First-principles data

We ran r2SCAN on SrCa3Pt (#38) and found that its net spin moment is 0.00 μB per atom.

We ran r2SCAN+rVV10 on PdSiAs (#198) and found that its mean atomic volume is 17.4 Å3/atom.

We ran r2SCAN on K2YScO4 (P2/m) and found that its electronic dielectric constant is 3.48, its lowest zone-center optical phonon frequency is 107 cm⁻¹, its highest phonon frequency at Γ with the non-analytical term correction is 584 cm⁻¹, its lowest polar phonon frequency is 107 cm⁻¹ and its birefringence Δn at zero frequency is 2.10.

When TaNiP2 (#62) is calculated with r2SCAN, from the Fermi surface, the mean plasma energy ħω_p is 3.02 eV.

When CaAlSiH (#156) (temperature: 300, bands: hse06, carriers: holes, doping: 19) is calculated with AMSET without the carriers' screening of phonons (r2SCAN's bands fitted to HSE06's, with spin-orbit coupling), the AMSET hole drift mobility at T = 300 K is 153 cm²/(V s), the AMSET-calculated p-type mobility at 300 K along the axis with the second-highest mobility is 157 cm²/(V s), the relative contribution of polar optical phonons to hole scattering in the pure crystal at 300 K is 88 %, the 1/τ_POP (holes, pure crystal, 300 K) is 22.8 per ps, the AMSET-calculated mobility at 300 K for a hole concentration of 10¹⁹ cm⁻³ is 90 cm²/(V s) and the p-type conductivity at p = 10¹⁹ cm⁻³ and 300 K (AMSET) is 144 S/cm.

When YBiO2Br2 (#160) is calculated with r2SCAN, the highest Γ-point phonon frequency without LO–TO splitting is 490 cm⁻¹, the wavenumber of the most intense Raman band is 111 cm⁻¹, the dS/dΩ of the strongest Raman line with ω > 50 cm⁻¹ is 719.3 10⁻⁹ per cm and steradian, the total Raman efficiency S_tot for shifts above 50 cm⁻¹ without LO lines is 1375.2 10⁻⁹ per cm and steradian and the area of the strongest Raman peak normalized to the total area above 50 cm⁻¹ (LO phonons omitted) is 52 %.

When AgAuAl2Te4 (#82) is calculated with DD-r2SCANH with spin-orbit coupling, the bandgap difference (lowest direct − fundamental, DD-r2SCANH) is 0.00 eV.

When InGa2AsP2 (Cm) is calculated with r2SCAN+rVV10, the electron density-of-states effective mass is 0.09 m₀, the minimum directional electron effective mass is 0.09 m₀, the largest principal value of the conduction-band effective mass tensor is 0.10 m₀, the splitting between the lowest and next conduction bands at the conduction band minimum is 0.93 eV, the hole DOS mass is 0.61 m₀ and the lowest hole effective mass in any crystal direction is 0.19 m₀.

We ran r2SCAN+rVV10 on HgIn2TaSe2 (#187) and found that its solar absorptance of a flat surface is 38 %, its localised surface plasmon Q factor (−ε1/ε2) for 633 nm light is 0.54, its spectral reflectance at 633 nm is 62 %, its visible light transmission (VLT) at 10 nm film thickness is 36 % and its reflectivity difference ΔR between polarisations at λ = 633 nm is 39 points.

We ran PBEsol on ThCo2B2C (#139) and found that its 300 K nanowire resistivity for a square cross section 8 nm on a side is 38.6 μΩ·cm.

We ran PBEsol on NaMo2S4 (#12) and found that its E_f is -0.95 eV/atom.

When TiAl4 (#87) is calculated with r2SCAN, the mean atomic volume is 15.9 Å3/atom.

We ran r2SCAN, of the electrons alone, at long wavelengths on CsLaW2O8 (#148) and found that its refraction index is 1.716 and its linear birefringence is 0.053.

When Cs2Te2S (#9) is calculated with r2SCAN+rVV10, the E_f is -0.96 eV/atom.

We ran r2SCAN, of the electrons alone, at long wavelengths on Rb2HfAs2 (#72) and found that its linear birefringence is 0.810 and its refraction index is 2.355.

We ran r2SCAN on LiScMg2Sn2 (#43) and found that its computed minimum vertical gap between the valence and conduction bands is 0.68 eV.